Simulation summary

PET-OMat-S (machine-learned potential) run on Cu4 Pt3 in R3m, biaxially strained by -2% in the (0001) plane finished: strain energy = 12.72 meV/atom, mean in-plane stress σ∥ (positive = tensile) = -7.880 GPa
r2SCAN run on CdZn4Se4Te in R3m, +1% biaxial strain in the (0001) plane finished: strain energy = 1.543 meV/atom, mean in-plane stress σ∥ (positive = tensile) = 1.060 GPa
r2SCAN run on Ba1 Bi1 Hg1 Na1 in F4̄3m, (111) biaxial strain, ε∥ = +1.5%, ε⊥ = 0 finished: strain energy = 2.305 meV/atom, mean in-plane stress σ∥ (positive = tensile) = 0.817 GPa
rVV10 run on chlorothiazide (C₇H₆ClN₃O₄S₂) in P1, biaxially strained by +0.5% in the (001) plane finished: strain energy = -0.002 meV/atom, mean in-plane stress σ∥ (positive = tensile) = 0.155 GPa
rev-vdW-DF2 run on Sb4 Se3 in R3̄m, biaxially strained by -3% in the (0001) plane finished: strain energy = 12.68 meV/atom, mean in-plane stress σ∥ (positive = tensile) = -2.394 GPa
PET-MAD-S 1.6 (machine-learned potential) run on Al1 Ga4 Ir1 in I4/mcm, biaxially strained by -3.6% in the (001) plane finished: strain energy = 28.32 meV/atom, mean in-plane stress σ∥ (positive = tensile) = -7.938 GPa
WC run on pyrite-type PbO₂, (001) biaxial strain, ε∥ = +1%, ε⊥ = 0 finished: strain energy = 2.394 meV/atom, mean in-plane stress σ∥ (positive = tensile) = 2.868 GPa
PET-OMat-S+D3(BJ) (machine-learned potential) run on Ga4 Nb3 O16 Ta1 in C2, under uniaxial strain of -1.2% in the [001] direction finished: strain energy = 1.272 meV/atom, uniaxial normal stress (compression negative) = -3.116 GPa
PET-OMAD-S (machine-learned potential) run on Al5 Ir1 Ni3 Ru1 in P4mm, (001) biaxial strain, ε∥ = +3%, ε⊥ = 0 finished: strain energy = 25.47 meV/atom, mean in-plane stress σ∥ (positive = tensile) = 10.32 GPa
MACE-MPA-0 (machine-learned potential) run on Hf2Ti2Mn3Ir in Pmmm, +0.8% biaxial strain in the (100) plane finished: strain energy = 1.714 meV/atom, mean in-plane stress σ∥ (positive = tensile) = 2.247 GPa
SevenNet-0 (machine-learned potential) run on Ag5 Al4 in P1̄, under uniaxial strain of +1.5% in the [001] direction finished: strain energy = 0.552 meV/atom, uniaxial normal stress (compression negative) = 0.688 GPa
MACE-MPA-0 (machine-learned potential) run on Cd6 S1 Se1 Te8 Zn4 in P1, biaxially strained by -1% in the (001) plane finished: strain energy = 1.091 meV/atom, mean in-plane stress σ∥ (positive = tensile) = -0.548 GPa
WC run on Si in Ia3̄, under uniaxial strain of +2.4% in the [001] direction finished: strain energy = 5.204 meV/atom, uniaxial normal stress (compression negative) = 3.822 GPa
rev-vdW-DF2 run on As2 Ge3 Sb1 in C2/m, biaxially strained by +1.5% in the (001) plane finished: strain energy = 3.245 meV/atom, mean in-plane stress σ∥ (positive = tensile) = 1.411 GPa
Stillinger-Weber (force field) run on hexagonal ZnS, +3.6% shear, axes [11̄00] and [112̄0] finished: strain energy = 1.887 meV/atom, shear stress component = 0.881 GPa
PBEsol run on Al1 La1 Se1 Te1 in Pm, -2.25% [010] uniaxial strain, lateral dimensions fixed finished: strain energy = 4.354 meV/atom, uniaxial normal stress (compression negative) = -2.378 GPa
PET-OMat-S (machine-learned potential) run on Ru2Co11NiZn2 in I4/mmm, +1% biaxial strain in the (001) plane finished: strain energy = 1.412 meV/atom, mean in-plane stress σ∥ (positive = tensile) = 1.831 GPa
MACE-MPA-0 (machine-learned potential) run on Ta4VPd in Amm2, +3% uniaxial strain along [100], other dimensions held finished: strain energy = 11.12 meV/atom, uniaxial normal stress (compression negative) = 6.812 GPa
SG4 run on Ag3 Pt4 Sn1 in I4/mmm, biaxially strained by +1.2% in the (110) plane finished: strain energy = 3.853 meV/atom, mean in-plane stress σ∥ (positive = tensile) = 3.175 GPa
PBEsol run on Ru2 V3 in P4/mmm, biaxially strained by -2% in the (110) plane (remark: doubtful) finished: strain energy = 14.72 meV/atom
r2SCAN run on As1 B2 Bi1 in R3m, under uniaxial strain of +2% in the [112̄0] direction finished: strain energy = 4.264 meV/atom, uniaxial normal stress (compression negative) = 3.911 GPa
AM05 run on β-HgS, +3.6% [110] uniaxial strain, lateral dimensions fixed finished: strain energy = 8.652 meV/atom, uniaxial normal stress (compression negative) = 2.887 GPa
SevenNet-0 (machine-learned potential) run on La2 P1 in I4/mmm, biaxially strained by -1.5% in the (001) plane finished: strain energy = 2.490 meV/atom, mean in-plane stress σ∥ (positive = tensile) = -0.995 GPa
r2SCAN run on Ni3 Sn4 in C2/m, under uniaxial strain of -1.2% in the [100] direction finished: strain energy = 1.282 meV/atom, uniaxial normal stress (compression negative) = -1.917 GPa